Simulation summary

Q: What does WC give for a (001) slab of InSn2 (I4/mmm, #139) (14.7 Å film) (remark: doubtful)?
A: The density of electronic states g(E) within roughly 0.2 eV on either side of the Fermi level is 0.625 states/eV per atom.